We ran DFT-PBEsol on Ir grain-boundary self-diffusion along the Σ9(221)[1-10] symmetric tilt boundary of fcc Ir (remark: the same calculation in r2SCAN missed its lab check) and found that its Ea along [1-10], with any defect formation energy included is 3.02 eV, its Ea along [11-4], with any defect formation energy included is 3.08 eV and its activation energy in the easiest direction minus the bulk value is -1.69 eV.
We ran r2SCAN-D4//ωB97X-D3(BJ) on the gas-phase dissociation AuMe(C2H4) → Au(C2H4) + CH3 (remark: not checked against measurements) and found that its bond dissociation energy at 0 K is 3.20 eV.
We ran HSE06 ΔSCF on r2SCAN geometries on the (Ga_Sn + H_i) complex in rutile stannic oxide (charge 0, atom: O with 1 Ga at 2.02 Å and 2 Sn at 2.05 to 2.06 Å, 2.0 Å from the defect) (remark: such values missed their lab check) and found that its O 1s BE shift vs. pristine crystal is -0.40 eV.
We ran ωB97X-D3(BJ) on the gas-phase reaction HCl + cyclo[OSiH2OSiH2OSiH2] → HOSiH2OSiH2OSiH2Cl (second reactant: a molecular model of a siloxane ring of three Si; surface modeled: silica) and found that its d(H–Cl) of the broken bond in the product is 2.55 Å, its Mayer bond order (MBO) of the cleaved H–Cl bond in the product is 0.04, its length of the newly formed H–O bond in the product is 0.96 Å, its Mayer bond index for the H-O bond formed in the product is 0.93, its length of the newly formed Si–Cl bond in the product is 2.07 Å and its Mayer bond index for the Si-Cl bond formed in the product is 1.07.
We ran RPBE//r2SCAN+rVV10 on the reaction SnH3* + H* → SnH2* + H2(g) (elimination from an adsorbed fragment; the group's H leaves with the other site's H) at neighbouring atoms of two dimers in one row (Ge-SnH3 and Ge-H) on otherwise H-passivated Si(001)-2×1 surface (in-plane supercell area 2.36 nm²) (remark: not checked against measurements; its electronic state is in doubt; the path's product lies well above the lowest) and found that its E_rxn, adsorbed final state, no desorption is 1.50 eV and its energy needed to release the adsorbed product into the gas phase is -0.03 eV.
We ran CCSD(T)//PBE0-D3(BJ) on the gas-phase reaction InI3 + H2S → InI2(SH) + HI (remark: not checked against measurements) and found that its heat of reaction at 298 K (ΔH, negative if exothermic) is 51.6 kJ mol⁻¹.
We ran ωB97M-V with measured sublimation enthalpies on Mo(s) formation from Mo(CH2CHCHCH2)3(g) and 3 CH3CH(CH3)OH(g) with 3 CH3C(CH3)O(g) and 6 C2H4(g) as by-products (remark: this method missed its lab check) and found that its enthalpy of reaction at 298 K is 0.78 eV.
We ran ωB97M(2)//PBE0-D3(BJ) on the gas-phase reaction CH2ICHO → CH2CO + HI (remark: not checked against measurements) and found that its ΔH_rxn at 298 K is 56.4 kJ mol⁻¹.
When the reaction HI(g) → I(surface) + 1/2 H2(g) on initially bare Ag(111), after adsorbing 6.9 I per nm² (0.86 nm² cell) is calculated with rev-vdW-DF2//r2SCAN+rVV10 (remark: r2SCAN+rVV10 missed its lab check; a rebuilt layer, which a real surface needn't reach), the average ΔE of reaction over the coverage range from zero to the present coverage is -1.15 eV.
We ran PBEsol ΔSCF on r2SCAN geometries on the (N_O + V_O) complex in bixbyite indium(III) oxide [Ia-3] (charge +1, atom: O with 4 In at 2.14 to 2.28 Å, 2.7 Å from the defect) (remark: such values missed their lab check) and found that its O 1s BE shift vs. pristine crystal is 0.73 eV.
When one Ru adatom on free-standing monolayer 1H-MoS2 with a 21.8° pentagon-heptagon tilt boundary containing Mo-Mo bonds is calculated with r2SCAN+rVV10 (remark: not checked against measurements; assumes that the spin changes freely; leaving the opening costs more), the through-sheet diffusion barrier from where the atom lands is 1.18 eV.
We ran optB88-vdW//rev-vdW-DF2 on CH3CH(CH3)NCH2 adsorbed on the Al/Ni-terminated NiAl(110) surface (remark: the same calculation in rev-vdW-DF2 missed its lab check) and found that its chemisorption or physisorption energy (negative if bound) is -1.29 eV and its formation energy relative to CH4(g), NH3(g) and H2(g) is 2.82 eV.
When Cl atom transfer from adsorbed AlHCl to the Al-terminated Al3Ta(110) surface, leaving AlH* is calculated with harmonic transition-state theory on rev-vdW-DF2 (remark: this method missed its lab check on barriers; no saddle was found on the path), the log10 of the forward rate coefficient in s⁻¹ at 200 °C is 8.5, the log10 of the forward rate coefficient in s⁻¹ at 300 °C is 9.4 and the log10 of the forward rate coefficient in s⁻¹ at 400 °C is 10.0.
When Zr-doped SrTiO3 perovskite (1 Zr replacing Ti per 4 f.u.) (pseudomorphic (001) film on SrRuO3, P1 phase, pseudocubic frame with a ≤ b) is calculated with DFT-PBEsol (remark: not checked against measurements; functionals give different space groups; for one orientation of the dopants; the cell is polar, so this may be a frozen ferroelectric's response; omits the quantum motion that keeps real SrTiO3 non-polar; includes local shifts around the defects), the P_ion (formal charges) is 11.3 μC/cm2.
We ran RPBE ΔSCF on r2SCAN+rVV10 geometries on a C atom (in C2H5; bonded to 3 H and C) of reacted EtI (split into C2H5 (on Ru) and I (on Ru)) on pristine Ru(0001) (θ = 0.99 nm⁻²) (remark: not checked against measurements; other products may be lower) and found that its core-level C 1s binding-energy shift (relative to C bonded to 3 H and C in gaseous EtI, after adding the adsorbate-free surface's work function) is -1.79 eV.
We ran transition-state theory on r2SCAN+rVV10 on the reaction O-H* + HfCl4 → O-HfCl3* + HCl at a full inhibitor layer of dichlorodimethylsilane (bound by SiMe2Cl2 + H* → SiC2H6Cl* + HCl; 2.8 per nm²) on OH-terminated amorphous SiO2 (4.1 OH nm⁻²) (A = 1.45 nm², P = 10 Pa) (remark: not checked against measurements; one patch of a glass that a learned potential made; the slab has a lower form; with estimated vibrations) and found that its Arrhenius activation energy for reaction from the adsorbed state (250 °C) is 0.68 eV, its log10 of the forward prefactor in s⁻¹ at 250 °C, with the adsorbed state as the initial state is 13.1, its log10 of the surface reaction rate constant relative to the adsorbed state, k in s⁻¹, T = 250 °C is 6.5, its log10 of the reverse rate constant in s⁻¹ at 250 °C is 9.8, its EA (Arrhenius) for volatile product desorption at 250 °C is 0.40 eV and its log10 of the pre-exponential factor for product desorption in s⁻¹ at 250 °C is 15.6.
We ran B3LYP-D4/C-PCM with no outer waters on aqueous [WO3(H2SiO4)]²⁻ (distorted trigonal bipyramidal, singlet, ligand bound by 2 O, protonated at O ×2; ligand, in any protonation state: silicate) and found that its oxygen–hydrogen bond length for the most positive hydrogen is 0.968 Å, its zero-point energy (ZPE) is 118.1 kJ mol⁻¹ and its coordination number of the W center is 5.
When interstitial O in amorphous In-Ga-Zn oxide (In:Ga:Zn = 1:4:1) (charge -2, as an oxide ion, with O bonded to Ga at 1.91 Å, Ga at 1.91 Å, Zn at 2.05 Å, Ga at 2.06 Å) is calculated with DFT-r2SCAN (remark: a learned potential made the glass), the highest harmonic wavenumber of the defect with the host atoms frozen is 649 cm-1 and the Bader effective charge of that O is -1.34 e.
We ran PBEsol on HSE06 geometries on the N_i defect in w-aluminum nitride (charge +1, spin 1, about Cs symmetry, nucleus: N with 1 N at 1.27 Å and 2 Al at 1.90 to 1.92 Å, part of the defect and with the most spin, mean of 2 alike) and found that its ¹⁴N isotropic hyperfine coupling constant is 4.74 MHz, its dipolar hyperfine coupling T of ¹⁴N (A∥ = A_iso + 2T) is 10.6 MHz, its quadrupolar coupling constant CQ for nitrogen-14 is -1.21 MHz and its net unpaired spin inside the atomic Voronoi polyhedron is 0.763 electrons.
We ran transition-state theory on r2SCAN+rVV10 (no better than guessing on published processes) on the initial uptake of bis(tert-butylimido)bis(dimethylamido)molybdenum after the inhibitor aniline (100 Pa; a layer with a one-molecule gap in each cell wherever it stays) on bare TiN(100) versus amorphous SiO2 with 4.1 OH per nm² (precursor at 10 Pa) (remark: this method missed its lab check on sticking probabilities; first steps on ideal surfaces, not a film's selectivity; one patch of a glass that a learned potential made; the slab has a lower form; this approach missed its lab check on selectivity; uptake on SiO2 may be too high; uptake on TiN(100) is rough) and found that its log₁₀ of the uptake selectivity ratio, TiN(100) over SiO2, at 150 °C is -25.0, its log₁₀ of the uptake selectivity ratio, TiN(100) over SiO2, at 250 °C is -21.5 and its log₁₀ of the uptake selectivity ratio, TiN(100) over SiO2, at 350 °C is -19.1.
We ran r2SCAN + transition-state theory with a kT/h prefactor on a Si dangling bond (backed by three Si, a centre of the Pb family) near the interface of SiO2/Si(110) interface (0.7 Å into the Si from interface 2, total charge 0, reaction: Si• + H2 → Si-H + H) (remark: one path at one site in one model; the released atom ends up bonded, not free; the same calculation in HSE06 missed its lab check) and found that its base-10 logarithm of the zero-point-corrected forward rate in s⁻¹ at 125 °C is 2.1, its base-10 logarithm of the zero-point-corrected forward rate in s⁻¹ at 400 °C is 6.7, its log10 kr (s⁻¹, ZPE-corrected, T = 125 °C) is 6.5 and its log10 kr (s⁻¹, ZPE-corrected, T = 400 °C) is 9.4.
We ran RPBE//rev-vdW-DF2 on the reaction TiBr4* → TiBr3* + Br* on Si-terminated C54-TiSi2(111) precovered with 17.6 Ti per nm² (1.36 nm² cell) and found that its transition-state energy referenced to the vapor-phase reactant is -4.16 eV.
When the solid-to-gas transition of CdI2 (layered structure, space group P-3m1, 1 formula unit per primitive cell) is calculated with rev-vdW-DF2 (remark: this method missed its lab check on differences between like compounds; probably too high, as the crystal has no thermal expansion or disorder), the Δ_subS at 298 K and 1 bar is 165 J/(mol K).
We ran optB88-vdW on rev-vdW-DF2 geometries on an ordered monolayer of the phosphonic acid C18H39O3P (R-PO(OH)2 → RPO3H* + ½ H2, R = octadecyl) on pristine Au(111) (remark: not checked against measurements; without the herringbone reconstruction; a small difference, which magnifies errors) and found that its energy change per molecule added on taking the packing density from 3.43 to 3.92 per nm² (negative if energy is released) is -2.7 eV and its energy change per molecule added on taking the packing density from 3.92 to 4.58 per nm² (negative if energy is released) is -3.1 eV.